Simulation summary

[r²SCAN] a-InGaZnO4 at a low density of 5.53 g/cm³, O atom (bonded to 2 Ga and 1 Zn at 1.86 to 1.96 Å), defect-free quenched configuration #4 (remark: such values missed their lab check; a learned potential made the glass): electric quadrupole coupling constant C_Q of the O-17 nucleus = 5.59 MHz, η_Q = 0.11
[r²SCAN] amorphous In-Ga-Zn oxide (In:Ga:Zn = 2:2:1), O atom (bonded to 2 In, 1 Ga and 1 Zn at 1.93 to 2.24 Å), defect-free, quenched sample 6 (remark: such values missed their lab check; a learned potential made the glass): electric quadrupole coupling constant C_Q of the O-17 nucleus = -2.84 MHz, η_Q = 0.67
[r²SCAN with semicore states] amorphous InGaZnO_x (In/Ga/Zn molar ratio 4/1/1), O atom (bonded to 1 In and 2 Ga at 1.88 to 2.14 Å), defect-free quenched configuration #4 (remark: such values missed their lab check; a learned potential made the glass): electric quadrupole coupling constant C_Q of the O-17 nucleus = 4.28 MHz
[HSE06 on r²SCAN geometries] amorphous In-Ga-Zn oxide (In:Ga:Zn = 5:1:3), O atom (bonded to 2 In and 1 Zn; to 2 In and 2 Zn without the defect; 3.53 Å from the defect) at an O vacancy (charge +2; the missing O was bonded to 1 Ga and 2 Zn; nearest metals Zn at 2.4 Å, Zn at 2.5 Å, Ga at 2.7 Å, In at 2.9 Å and Ga at 3.4 Å) (remark: such values missed their lab check; a learned potential made the glass): electric quadrupole coupling constant C_Q of the O-17 nucleus = 4.16 MHz